Simulation summary

According to r2SCAN on r2SCAN+rVV10 geometries, a C atom (bonded to H, O and 2 C) of intact adsorbed iPrOH on monoclinic HfO$_2$(001) after amination, with bridge-bonded NH$_2$ at 3.8 nm⁻² and bridge-bonded OH at 3.8 nm⁻² (coverage 0.95 per nm²) (remark: the surface is metastable, as it has a lower form) has a Q$_{Bader}$ of C (ground state) of 0.48 e, a C Bader charge (core-hole state, incl. hole charge) of -0.60 e and an extra electrons in the adsorbate's Bader volumes with the core hole relative to the ground state (overestimate of charge transfer) of 0.12.
According to r2SCAN+rVV10, the reaction O-Co(C5H5)* + H2 → O-CoH* + CpH (co-reactant's ligand exchange; following O-H* + CoCp2 → O-Co(C5H5)* + CpH; the grafted Co is bonded to one O and one OH of the surface) on α-cristobalite SiO$_2$(101) with 4.9 Q3 silanols (single Si-OH) per nm² (1.63 nm² cell) (remark: not checked against measurements; its electronic state is in doubt; the reference surface isn't in its lowest form) has a ΔE$_{ads}$ before reaction (negative if bound) of -0.42 eV, a reaction energy from separated reactants to separated products of 1.28 eV and an E$_{rxn}$ with the gaseous product still adsorbed, relative to the separated reactants of 0.14 eV.